DFT results

When the second transition state in the aqueous oxidation of the Si-Si bond of Si(SiH3)2F-SiH3 (a cluster model of silicon) by H2O2 with NH3 (3 further explicit waters, etchant at 1 mol/L, its parts already together, multistep oxidation; at this point: Si-O forms, Si-Si breaks, O-O breaks and H transfer) is calculated with B3LYP-D4/C-PCM, the Si(central)–Si(leaving) bond length is 2.487 angstrom and the imaginary frequency magnitude is 393 cm⁻¹. We ran B3LYP-D4/C-PCM on the second intermediate in the aqueous cleavage of the Si-Si bond of Si(NH2)3-SiH3 (a cluster model of silicon-rich nitride) by OH⁻ (3 further explicit waters, etchant at 1 mol/L, associative path; at this point: with the bond broken and a new group on the center) and found that its Si(central)–Si(leaving) bond length is 4.360 angstrom, its internuclear separation R(Si–O) of the new bond is 1.650 angstrom and its angle between the newly formed bond and the leaving-group bond is 41 °. When the first transition state in the aqueous cleavage of the Si-Si bond of SiF-Si at a corner of a ten-atom cage cut from silicon and capped with H, as on a (111) face (a cluster model of silicon) by NH2O⁻ (3 further explicit waters, etchant at 1 mol/L, associative path; at this point: Si-O forms) is calculated with B3LYP-D4/C-PCM, the Si(central)–Si(leaving) bond length is 2.343 angstrom, the imaginary frequency magnitude is 56 cm⁻¹, the incipient Si–O bond length is 2.876 angstrom and the ∠(forming bond, bond to LG) is 80 °. When the first transition state in the aqueous oxidation of the Si-Si bond of Si(OH)F-Si on an edge of a ten-atom cage cut from silicon and capped with H, as on a (100) face (a cluster model of silicon) by peracetic acid with HF (3 further explicit waters, etchant at 1 mol/L, its parts already together, multistep oxidation; at this point: Si-O forms and H transfer) is calculated with B3LYP-D4/C-PCM, the Si(central)–Si(leaving) bond length is 2.357 angstrom, the imaginary frequency magnitude is 326 cm⁻¹, the incipient Si–O bond length is 2.155 angstrom and the ∠(forming bond, bond to LG) is 84 °. When the intermediate in the aqueous cleavage of the Si-Si bond of SiF3-SiH2PH2 (a cluster model of phosphorus-doped silicon) by HF (3 further explicit waters, etchant at 1 mol/L, associative path; at this point: adduct) is calculated with B3LYP-D4/C-PCM, the Si(central)–Si(leaving) bond length is 2.366 angstrom, the internuclear separation R(Si–O) of the new bond is 2.025 angstrom and the angle between the newly formed bond and the leaving-group bond is 178 °. We ran B3LYP-D4/C-PCM on the transition state in the aqueous oxidation of the Si-Si bond of SiH(OSiH3)2-SiH3 (a cluster model of silicon's native oxide) by H2SO5 (3 further explicit waters, etchant at 1 mol/L, its parts already together, one-step oxidation; at this point: 2 Si-O bonds form, Si-Si breaks, O-O breaks and 2 H transfers) and found that its Si(central)–Si(leaving) bond length is 2.359 angstrom, its imaginary frequency magnitude is 389 cm⁻¹, its incipient Si–O bond length is 2.065 angstrom and its ∠(forming bond, bond to LG) is 83 °. When the first transition state in the aqueous oxidation of the Si-Si bond of SiF3-Si(SiH3)(GeH3)2 (a cluster model of SiGe) by peracetic acid (3 further explicit waters, etchant at 1 mol/L, multistep oxidation; at this point: Si-O forms and H transfer) is calculated with B3LYP-D4/C-PCM, the Si(central)–Si(leaving) bond length is 2.331 angstrom, the imaginary frequency magnitude is 255 cm⁻¹, the incipient Si–O bond length is 2.104 angstrom and the ∠(forming bond, bond to LG) is 90 °. We ran B3LYP-D4/C-PCM on the intermediate in the aqueous oxidation of the Si-Si bond of SiF3-Si(SiH3)2GeH3 (a cluster model of SiGe) by peracetic acid (3 further explicit waters, etchant at 1 mol/L, multistep oxidation; at this point: adduct) and found that its Si(central)–Si(leaving) bond length is 2.362 angstrom, its internuclear separation R(Si–O) of the new bond is 1.777 angstrom and its angle between the newly formed bond and the leaving-group bond is 84 °. When the gas-phase formation of SiH2ISiCl3 and HI from SiH2I2 and SiHCl3 by silylation is calculated with ωB97X-D3(BJ), the Si-Si distance (new bond in the first product) is 2.31 Å, the Si-Si Mayer bond order (new bond in the first product) is 0.92, the q(Si) at the reaction center of product 1 (Hirshfeld) is 0.19 e, the d(H–I) of the new bond in the second product is 1.61 angstrom and the Mayer bond order of the second product's new hydrogen–iodine bond is 0.99. When the second intermediate in the F⁻-mediated aqueous cleavage of the Si-Si bond of the silicon model cluster SiH(SiH3)2-SiH3 (1 further explicit water, etchant at 1 mol/L, associative path; at this point: with the bond broken and a new group on the center) is calculated with B3LYP-D4/C-PCM, the Si(central)–Si(leaving) bond length is 3.629 angstrom, the internuclear separation R(Si–F) of the new bond is 1.674 angstrom and the angle between the newly formed bond and the leaving-group bond is 171 °. When the second intermediate in the aqueous cleavage of the Si-Si bond of SiF3-SiF3 (a cluster model of silicon) by water (3 further explicit waters, in pure water, associative path; at this point: adduct) is calculated with B3LYP-D4/C-PCM, the Si(central)–Si(leaving) bond length is 2.342 angstrom, the internuclear separation R(Si–O) of the new bond is 1.676 angstrom and the angle between the newly formed bond and the leaving-group bond is 120 °. We ran B3LYP-D4/C-PCM on the second intermediate in the F⁻-mediated aqueous cleavage of the Si-Si bond of the silicon model cluster Si(SiH3)(OH)2-SiH3 (2 further explicit waters, etchant at 1 mol/L, associative path; at this point: with the bond broken and a new group on the center) and found that its Si(central)–Si(leaving) bond length is 4.133 angstrom, its internuclear separation R(Si–F) of the new bond is 1.637 angstrom and its angle between the newly formed bond and the leaving-group bond is 106 °. We ran B3LYP-D4/C-PCM on the fourth transition state in the aqueous cleavage of the Si-Si bond of SiF2-Si on an edge of a ten-atom cage cut from silicon and capped with H, as on a (100) face (a cluster model of silicon) by F⁻ with NH4⁺ (3 further explicit waters, etchant at 1 mol/L, its parts already together, associative path; at this point: H transfer) and found that its Si(central)–Si(leaving) bond length is 4.345 angstrom and its imaginary frequency magnitude is 792 cm⁻¹. We ran B3LYP-D4/C-PCM on the second intermediate in the F⁻-mediated aqueous cleavage of the Si-Si bond of the silicon model cluster SiH2(SiH3)-SiH3 (4 further explicit waters, etchant at 1 mol/L, associative path; at this point: with the bond broken and a new group on the center) and found that its Si(central)–Si(leaving) bond length is 4.336 angstrom. When TS-1 of Si-Si bond breaking by the OH⁻ anion in the silicon model cluster SiH2(SiH3)-SiH3 in aqueous solution (no further explicit waters, etchant at 1 mol/L, associative path; at this point: Si-O forms) is calculated with B3LYP-D4/C-PCM, the Si(central)–Si(leaving) bond length is 2.344 angstrom, the imaginary frequency magnitude is 51 cm⁻¹, the incipient Si–O bond length is 3.123 angstrom and the ∠(forming bond, bond to LG) is 71 °. We ran B3LYP-D4/C-PCM on the third transition state in the aqueous oxidation of the Si-Si bond of SiF3-SiH3 (a cluster model of silicon) by H2O2 with NH3 (3 further explicit waters, etchant at 1 mol/L, its parts already together, multistep oxidation; at this point: Si-O forms, Si-Si breaks, O-O breaks and H transfer) and found that its Si(central)–Si(leaving) bond length is 2.457 angstrom and its imaginary frequency magnitude is 425 cm⁻¹. We ran B3LYP-D4/C-PCM on the first intermediate in the aqueous cleavage of the Si-Si bond of SiF3-SiH3 (a cluster model of silicon) by F⁻ with NH4⁺ (3 further explicit waters, etchant at 1 mol/L, its parts already together, associative path; at this point: adduct) and found that its Si(central)–Si(leaving) bond length is 2.345 angstrom. We ran B3LYP-D4/C-PCM on the second intermediate in the aqueous cleavage of the Si-Si bond of SiF3-SiH2OH (a cluster model of silicon) by HF2⁻ (3 further explicit waters, etchant at 1 mol/L, associative path; at this point: adduct) and found that its Si(central)–Si(leaving) bond length is 2.408 angstrom. We ran B3LYP-D4/C-PCM on the third transition state in the aqueous cleavage of the Si-Si bond of Si(OH)3-SiH2SiH3 (a cluster model of silicon) by water (3 further explicit waters, in pure water, associative path; at this point: 2 H transfers) and found that its Si(central)–Si(leaving) bond length is 3.993 angstrom and its imaginary frequency magnitude is 803 cm⁻¹. When the first intermediate in the aqueous cleavage of the Si-Si bond of SiH3-SiH3 (a cluster model of silicon) by HF2⁻ (4 further explicit waters, etchant at 1 mol/L, associative path; at this point: adduct) is calculated with B3LYP-D4/C-PCM, the Si(central)–Si(leaving) bond length is 2.444 angstrom, the internuclear separation R(Si–F) of the new bond is 1.919 angstrom and the angle between the newly formed bond and the leaving-group bond is 178 °. When TS-1 of Si-Si bond breaking by the OH⁻ anion in the silicon model cluster SiH(SiH3)2-SiH3 in aqueous solution (4 further explicit waters, etchant at 1 mol/L, associative path; at this point: Si-O forms) is calculated with B3LYP-D4/C-PCM, the Si(central)–Si(leaving) bond length is 2.343 angstrom, the imaginary frequency magnitude is 81 cm⁻¹, the incipient Si–O bond length is 2.126 angstrom and the ∠(forming bond, bond to LG) is 86 °.